DFT results

Compound & Symmetry & Method & Result \\
\hline
CsKAsP2 & Fmmm & r2SCAN+rVV10 & magnitude of the K quadrupole coupling constant 2.20 MHz; highest-frequency K NQR line 1.15 MHz; V$_{zz}$ at the As nucleus -17.8 ×10²¹ V/m²; arsenic electric field gradient (EFG) asymmetry parameter 0.69; magnitude of the As quadrupole coupling constant 134 MHz; highest-frequency As NQR line 71.8 MHz \\
Ca$_{2}$MoO$_{4}$F & C2/m & r2SCAN+U & magnitude of the Mo quadrupole coupling constant 7.25 MHz; highest-frequency Mo NQR line 2.08 MHz; V$_{zz}$ at the F nucleus -5.65 ×10²¹ V/m²; fluorine electric field gradient (EFG) asymmetry parameter 0.03 \\
CsCaYCl$_{6}$ & P312 & r2SCAN+rVV10 & magnitude of the Cl quadrupole coupling constant 5.46 MHz; highest-frequency Cl NQR line 3.12 MHz \\
C$_{17}$H$_{14}$ClNO$_{2}$ & P$\bar{1}$ & r2SCAN+rVV10 & magnitude of the Cl quadrupole coupling constant 68.7 MHz; highest-frequency Cl NQR line 34.4 MHz \\